At the r2SCAN on r2SCAN+rVV10 geometries level, a C atom (bonded to H and 2 C, and to Mo of the surface; one of 2 alike) of intact adsorbed HfCp2Me2 on bare (110)-oriented molybdenum surface (coverage 0.89 per nm²) (remark: partly dissociated, with a bond stretched by over 18%; at best metastable, as a reacted form is lower) shows a Bader charge of C (ground state) of -0.15 e, a Bader charge of C (with the core hole, counting its charge) of -1.28 e, an adsorbate's gain of Bader electrons with the core hole (which overstates the charge transfer) of 0.80 and a range of the initial-state C 1s shifts over the like atoms (highest less lowest) of 0.08 eV.
According to r2SCAN on r2SCAN+rVV10 geometries, a C atom (in C2H5S; bonded to 3 H and C) of the adsorbed product of the step OH* + EtSH → SEt* + H2O on hydroxylated hexagonal La2O3(0001) (10.0 OH/nm²) (coverage 0.83 per nm²) (remark: one of several forms of this termination; the surface is metastable, as it has a lower form; the product may have lower forms) has a Bader charge of C (ground state) of 0.04 e.
According to r2SCAN on r2SCAN+rVV10 geometries, a C atom (bonded to 3 H and C) of intact adsorbed EtSH on F-terminated amorphous Al2O3 (7.2 F nm⁻²) (coverage 0.90 per nm²) (remark: one small patch, and a learned potential made the glass; the surface is metastable, as it has a lower form; a bond of the surface opens) has a Bader charge of C (ground state) of -0.02 e, a Bader charge of C (with the core hole, counting its charge) of -1.11 e and an adsorbate's gain of Bader electrons with the core hole (which overstates the charge transfer) of 0.07.
According to r2SCAN on r2SCAN+rVV10 geometries, a C atom (in C2H4O2; bonded to 3 H and C) of reacted acetic acid (inserted into a surface Si-Si bond) on (OH + H)/Si(100)-(2×1) (one pair per dimer, all OH on one side of the row) (coverage 0.85 per nm²) (remark: other products may be lower) has a Bader charge of C (ground state) of 0.06 e, a Bader charge of C (with the core hole, counting its charge) of -1.08 e and an adsorbate's gain of Bader electrons with the core hole (which overstates the charge transfer) of 0.22.
According to r2SCAN on r2SCAN+rVV10 geometries, a C atom (in C4H10AlO4; bonded to H, O and 2 C) of the adsorbed product of the step O-AlMe(OiPr)* + O3 → O-Al(OiPr)(CH2-OOOH)* (earlier: AlMe2(OiPr) monomer binds at O-H and loses Me as CH4) on α-cristobalite SiO2(101) with 4.9 single silanols per nm² (coverage 0.61 per nm²) (remark: the product may have lower forms) has a Bader charge of C (ground state) of 0.56 e, a Bader charge of C (with the core hole, counting its charge) of -0.55 e and an adsorbate's gain of Bader electrons with the core hole (which overstates the charge transfer) of 0.08.
At the r2SCAN on r2SCAN+rVV10 geometries level, a C atom (in CH3; bonded to 3 H, and to 2 Ir of the surface) of reacted BMe3 (split into C2H6B (on Ir) and CH3 (on Ir)) on bare Ir(111) (coverage 0.98 per nm²) (remark: other products may be lower) shows a Bader charge of C (ground state) of -0.25 e, a Bader charge of C (with the core hole, counting its charge) of -1.06 e and an adsorbate's gain of Bader electrons with the core hole (which overstates the charge transfer) of 0.79.
At the r2SCAN on r2SCAN+rVV10 geometries level, a C atom (bonded to 2 H and 2 C) of gaseous (3-aminopropyl)triethoxysilane (APTES) (isolated molecule) shows a Bader charge of C (ground state) of 0.02 e and a Bader charge of C (with the core hole, counting its charge) of -1.07 e.
According to r2SCAN on r2SCAN+rVV10 geometries, a C atom (in C4MoO4; bonded to O and Mo; one of 2 alike) of reacted Mo(CO)6 (split into C4MoO4 (on Rh) and 2 × CO (on Rh)) on bare Rh(111) (coverage 1.01 per nm²) (remark: other products may be lower) has a Bader charge of C (ground state) of 0.89 e, a Bader charge of C (with the core hole, counting its charge) of 0.26 e, an adsorbate's gain of Bader electrons with the core hole (which overstates the charge transfer) of 0.93 and a range of the initial-state C 1s shifts over the like atoms (highest less lowest) of 0.19 eV.
At the r2SCAN on r2SCAN+rVV10 geometries level, a C atom (in C2H6N; bonded to 3 H and N; one of 2 alike) of reacted SiH(NMe2)3 (split into C4H13N2Si (on Al and N) and C2H6N (on Al)) on bare AlN(10-10) (coverage 1.08 per nm²) (remark: other products may be lower) shows a Bader charge of C (ground state) of 0.34 e, a Bader charge of C (with the core hole, counting its charge) of -0.78 e, an adsorbate's gain of Bader electrons with the core hole (which overstates the charge transfer) of 0.14 and a range of the initial-state C 1s shifts over the like atoms (highest less lowest) of 0.18 eV.
According to r2SCAN on r2SCAN+rVV10 geometries, a C atom (in C4H10Al; bonded to 2 H, C and Al; C-C 1.53 Å, C-Al 1.97 Å) of reacted AlEt3 (split into C4H10Al (on O) and C2H5 (on Ga)) on amorphous InGaZnO4 with a surface OH density of 6.9 nm⁻² (coverage 0.86 per nm²) (remark: one small patch, and a learned potential made the glass; the surface is metastable, as it has a lower form; other products may be lower) has a Bader charge of C (ground state) of -0.67 e, a Bader charge of C (with the core hole, counting its charge) of -1.32 e and an adsorbate's gain of Bader electrons with the core hole (which overstates the charge transfer) of 0.14.
According to r2SCAN on r2SCAN+rVV10 geometries, a C atom (bonded to 3 H and C; one of 2 alike) of gaseous diethylzinc (ZnEt2) (isolated molecule) has a Bader charge of C (ground state) of 0.06 e and a Bader charge of C (with the core hole, counting its charge) of -1.09 e.
According to r²SCAN, interstitial C in NiAl in Pm-3m (most stable site, C next to 2 Ni and 4 Al) has a Bader charge of C of -2.29 e and a Bader volume of C of 13.0 Å³.
At the r2SCAN on r2SCAN+rVV10 geometries level, a C atom (in C8H13HfO; bonded to 3 H and O) of the adsorbed product of the step O-H* + Hf(MeCp)2Me(OMe) → O-Hf(MeCp)Me(OMe)* + MeCpH on hydroxylated (-111) face of monoclinic-phase HfO2 bearing 2.3 terminal and 2.3 bridging OH groups per square nanometer (coverage 0.76 per nm²) (remark: the product may have lower forms) shows a Bader charge of C (ground state) of 0.45 e, a Bader charge of C (with the core hole, counting its charge) of -0.59 e and an adsorbate's gain of Bader electrons with the core hole (which overstates the charge transfer) of 0.16.
At the r2SCAN on r2SCAN+rVV10 geometries level, a C atom (bonded to H, C and N; C-C 1.36 Å, C-N 1.38 Å) of intact adsorbed imidazole on 0.25 ML O(hcp)/Ru(0001)-(2×2) (coverage 0.99 per nm²) shows a Bader charge of C (ground state) of 0.56 e, a Bader charge of C (with the core hole, counting its charge) of -0.81 e and an adsorbate's gain of Bader electrons with the core hole (which overstates the charge transfer) of 0.54.
At the r2SCAN on r2SCAN+rVV10 geometries level, a C atom (in C9H10O2Ru; bonded to 3 H and C) of reacted RuCpEt(CO)2 (inserted into a surface Si-N bond) on amorphous Si3N4 with 4.3 NH2 and 4.3 NH per nm² (coverage 0.86 per nm²) (remark: one small patch, and a learned potential made the glass; the surface is metastable, as it has a lower form; other products may be lower) shows a Bader charge of C (ground state) of 0.05 e, a Bader charge of C (with the core hole, counting its charge) of -1.08 e and an adsorbate's gain of Bader electrons with the core hole (which overstates the charge transfer) of 0.10.
At the r2SCAN on r2SCAN+rVV10 geometries level, a C atom (bonded to H and 2 C, and to Ti of the surface; C-C 1.36 to 1.48 Å, C-surface Ti 2.74 Å; one of 2 alike) of intact adsorbed pyridine on pristine TiN (100) facet (coverage 0.86 per nm²) shows a Bader charge of C (ground state) of -0.15 e, a Bader charge of C (with the core hole, counting its charge) of -1.27 e and an adsorbate's gain of Bader electrons with the core hole (which overstates the charge transfer) of 0.71.
At the r2SCAN on r2SCAN+rVV10 geometries level, a C atom (bonded to 2 O and C, and to Si of the surface) of intact adsorbed CF3COOH on clean (010) face of orthorhombic NiSi (Pnma, shortest axis b) (coverage 0.89 per nm²) (remark: the thin slab distorts; the surface is metastable, as it has a lower form; at best metastable, as a reacted form is lower) shows a Bader charge of C (ground state) of 0.60 e, a Bader charge of C (with the core hole, counting its charge) of -0.13 e and an adsorbate's gain of Bader electrons with the core hole (which overstates the charge transfer) of 0.47.
According to r2SCAN on r2SCAN+rVV10 geometries, a C atom (in C2H5S; bonded to 3 H and C) of reacted EtSH (split into C2H5S (on Zn) and H (on O)) on (0001) face of wurtzite-structure ZnO after hydroxylation, carrying 5.6 OH bridges per nm² (coverage 0.92 per nm²) (remark: the slab has an unscreened polarization field; other products may be lower) has a Bader charge of C (ground state) of 0.05 e, a Bader charge of C (with the core hole, counting its charge) of -1.10 e and an adsorbate's gain of Bader electrons with the core hole (which overstates the charge transfer) of 0.15.
According to r2SCAN on r2SCAN+rVV10 geometries, a C atom (bonded to O and Ru, and to 2 Ru and Al of the surface; one of 3 alike) of intact adsorbed tricarbonyl(1,3-cyclohexadiene)ruthenium on pristine RuAl (110) facet (coverage 1.00 per nm²) has a Bader charge of C (ground state) of 0.34 e, a Bader charge of C (with the core hole, counting its charge) of -0.33 e, an adsorbate's gain of Bader electrons with the core hole (which overstates the charge transfer) of 1.05 and a range of the initial-state C 1s shifts over the like atoms (highest less lowest) of 0.06 eV.
According to r2SCAN on r2SCAN+rVV10 geometries, a C atom (bonded to 3 H and C; one of 9 alike) of gaseous tris(tert-butyl)aluminium (Al(tBu)3) (isolated molecule) has a Bader charge of C (ground state) of 0.01 e, a Bader charge of C (with the core hole, counting its charge) of -1.08 e and a range of the initial-state C 1s shifts over the like atoms (highest less lowest) of 0.21 eV.
At the r2SCAN on r2SCAN+rVV10 geometries level, a C atom (in C4H10AlO; bonded to H, O and 2 C) of reacted AlMe2(OiPr) (split into C4H10AlO (on W) and CH3 (on W)) on bare (110)-oriented tungsten surface (coverage 0.88 per nm²) (remark: other products may be lower) shows a Bader charge of C (ground state) of 0.50 e, a Bader charge of C (with the core hole, counting its charge) of -0.59 e and an adsorbate's gain of Bader electrons with the core hole (which overstates the charge transfer) of 0.55.
At the r²SCAN level, C on B's site next to interstitial H in BN in F-43m (charge 0, atom: C with 1 H at 1.08 Å and 3 N at 1.48 Å, part of the defect) shows a Bader charge of C (ground state) of 0.64 e.
According to r2SCAN on r2SCAN+rVV10 geometries, a C atom (bonded to N and 2 C; C-N 1.36 Å, C-C 1.39 to 1.41 Å) of gaseous benzotriazole (isolated molecule) has a Bader charge of C (ground state) of 0.34 e and a Bader charge of C (with the core hole, counting its charge) of -0.79 e.
According to r²SCAN, interstitial C next to interstitial C in 4H-SiC in P63mc (4H polytype, charge 0, on the C site with 4 Si at 1.88 to 1.90 Å, atom: C with 2 C at 1.35 to 1.45 Å and 2 Si at 1.75 to 2.16 Å, part of the defect) has a Bader charge of C (ground state) of -0.81 e.